| Formula | Symmetry | System | Functional | Remark | Formation energy [eV] |
|---|---|---|---|---|---|
| Ta3NbC4 | I4/mmm | neutral Va_C defect (next to 1 Nb and 5 Ta), 32-atom host supercell, chemical potentials taken from the elemental phases | PET-MAD-S 1.6 (machine-learned potential) | - | 0.60 |
| WAl5 | P6322 | neutral Va_Al defect (site 2 of 3), Al-rich environment, 36 atoms per supercell | PET-OMAD-S (machine-learned potential) | - | 1.59 |
| hexagonal cadmium telluride | - | neutral Cd_Te defect, Te-rich environment, 36 atoms per supercell | DFT (PBE) | - | 3.75 |
| Na3LiAl4O8 | C2 | neutral Al vacancy (site 1 of 3), 32-atom cell, from the pure elements | MACE-MPA-0 (machine-learned potential) | - | 12.18 |
| InFe3O6 | R3 | neutral O vacancy (site 2 of 2), 40-atom cell, from the pure elements | DFT (PBEsol) | - | 3.15 |
| AuCu2Sn | Amm2 | neutral Sn vacancy (site 2 of 2), 32-atom cell, from the pure elements | SevenNet-l3i5 (machine-learned potential) | - | 0.34 |
| InGa3Sb4 | Amm2 | neutral Ga_i defect, 32-atom host supercell, chemical potentials taken from the elemental phases | r²SCAN+D3(BJ)-ATM | doubtful | 1.83 |
| WMoTe4 | P21/m | neutral W vacancy, 24-atom cell, from the pure elements | optB88-vdW | doubtful: it includes the strain energy of another functional's geometry | 1.31 |